Simulation summary

Crystal, Symmetry, Case, Method, Remark, Maximum zone-center phonon frequency (no LO-TO splitting) [1/cm]
NiAs-type SnCu, P63/mmc, +2.4% biaxial strain in the (10-10) plane, PBEsol, without LO-TO splitting, 208
Ba2Zn4Al2SiGe, Amm2, -, PBEsol, without LO-TO splitting, 337
Ag2ZnCd, "I-4m2, tetragonal", -, MACE-MPA-0 (machine-learned potential), without LO-TO splitting, 140
MnRhPtAl, "F-43m, cubic", -, HSE06, without LO-TO splitting, 277
CsRb2Na3Sb2, "R-3m, rhombohedral", -, HSE06, without LO-TO splitting, 250
CaGa2S2Se2, "Cccm, orthorhombic", keeping the SrGa2S2Se2 lattice, HSE06, without LO-TO splitting, 372
CdZn3Hg2S5Se, "Cm, monoclinic", "(001) in-plane biaxial strain of +3.6%, no out-of-plane cell relaxation", HSE06, without LO-TO splitting, 291
Pb4SnTe5, "R-3m, rhombohedral", -1% (0001) biaxial strain, MACE-MPA-0 (machine-learned potential), without LO-TO splitting, 141
BaPdGe3, "I4mm, tetragonal", under uniaxial strain of -1% in the [110] direction, SevenNet-l3i5 (machine-learned potential), without LO-TO splitting, 180
Cs2RbKF4, "P2/m, monoclinic", -, r2SCAN, without LO-TO splitting, 248
ThOF2, "Pmmn, orthorhombic", -, HSE06, without LO-TO splitting, 556
Sr2PdAl, "R3m, rhombohedral", -, PET-OMat-S (machine-learned potential), without LO-TO splitting, 269